## pristine Rh(111), Al atom (bonded to O and 2 C, and to 2 Rh of the surface) of intact adsorbed AlMe2(OiPr), adsorbed at a surface density of 1.01 × 10¹⁴ per cm²
r2SCAN+rVV10 results
remark: partly dissociated, with a bond stretched by over 18%; at best metastable, as a reacted form is lower
bond length Al-O: 1.78 Å
shortest bond length Al-C: 1.95 Å
longest bond length Al-C: 2.33 Å
bond length Al-Rh (to the surface): 2.50 Å
height above the adsorbate-free surface's top heavy atom: 2.1 Å

## AlN(0001), with NH2 on three in four of the top Al atoms and NH3 on the rest, Al atom (bonded to O and 2 C, and to N of the surface) of intact adsorbed AlMe2(OiPr), coverage 1.00 per nm²
r2SCAN+rVV10 results
remark: the slab has an unscreened polarization field
bond length Al-O: 1.76 Å
bond length Al-C: 1.98 Å
bond length Al-N (to the surface): 2.00 Å
height above the adsorbate-free surface's top heavy atom: 2.0 Å

## clean α-Al2O3(0001) surface, surface Al atom (bonded to 3 O, and to O of the adsorbate; 0.4 Å above the adsorbate-free surface's top heavy atom) beside reacted acetylacetone (enol) (split into C5H7O2 (on Al) and H (on O)), adsorbed at a surface density of 0.73 × 10¹⁴ per cm²
r2SCAN+rVV10 results
remark: other products may be lower
bond length Al-O: 1.73 Å
bond length Al-O (to the adsorbate): 1.88 Å

## (101) face of alpha-cristobalite SiO2 carrying 4.9 hydroxyls per square nanometre as single silanols, Al atom (in C4H10AlO; bonded to O and C, and to 2 O of the surface) of the adsorbed product of the step O-H* + AlMe2(OiPr) → O-AlMe(OiPr)* + CH4, adsorbed at a surface density of 0.61 × 10¹⁴ per cm²
r2SCAN+rVV10 results
remark: the product may have lower forms
bond length Al-O: 1.74 Å
bond length Al-C: 1.94 Å
shortest bond length Al-O (to the surface): 1.73 Å
longest bond length Al-O (to the surface): 1.99 Å
height above the adsorbate-free surface's top heavy atom: 0.9 Å

## sinoite (Si2N2O), Al_Si–Al_Si center, charge state -1, C1 symmetry
PBEsol at r2SCAN's lattice results
bond length Al-O (at the defect): 1.713 Å

## H/Ru(0001) (1 ML, fcc hollow), Al atom (in C4H10AlO; bonded to O and C, and to 2 Ru of the surface) of reacted AlMe2(OiPr) (split into C4H10AlO (on Ru) and CH4 (with H from the slab, with no bond to the surface)), adsorbed at a surface density of 0.99 × 10¹⁴ per cm²
r2SCAN+rVV10 results
remark: other products may be lower
bond length Al-O: 1.74 Å
bond length Al-C: 1.95 Å
shortest bond length Al-Ru (to the surface): 2.56 Å
longest bond length Al-Ru (to the surface): 2.58 Å
height above the adsorbate-free surface's top heavy atom: 2.2 Å

## Cl–Si(100)(2×1) with one Si–Cl bond per dimer atom, Al atom (in C4H10AlO; bonded to O and C, and to Cl of the surface) of reacted AlMe2(OiPr) (split into C4H10AlClO (with Cl from the slab, with no bond to the surface) and CH3 (on Si)), adsorbed at a surface density of 0.85 × 10¹⁴ per cm²
r2SCAN+rVV10 results
remark: other products may be lower
bond length Al-O: 1.68 Å
bond length Al-C: 1.93 Å
bond length Al-Cl (to the surface): 2.11 Å
height above the adsorbate-free surface's top heavy atom: 2.9 Å

## Ir(111) with one fcc-bound O atom per four top-layer Ir atoms (2×2 periodicity), Al atom (bonded to O and 2 C, and to O of the surface) of intact adsorbed AlMe2(OiPr), adsorbed at a surface density of 0.98 × 10¹⁴ per cm²
r2SCAN+rVV10 results
remark: at best metastable, as a reacted form is lower
bond length Al-O: 1.87 Å
bond length Al-C: 1.96 Å
bond length Al-O (to the surface): 1.86 Å
height above the adsorbate-free surface's top heavy atom: 1.7 Å

## bare (110) face of RuAl, Al atom (in C4H10AlO; bonded to O and C, and to 2 Ru of the surface) of reacted AlMe2(OiPr) (split into C4H10AlO (on Al and Ru) and CH3 (on Ru)), adsorbed at a surface density of 1.00 × 10¹⁴ per cm²
r2SCAN+rVV10 results
remark: other products may be lower
bond length Al-O: 1.84 Å
bond length Al-C: 1.96 Å
bond length Al-Ru (to the surface): 2.53 Å
height above the adsorbate-free surface's top heavy atom: 2.0 Å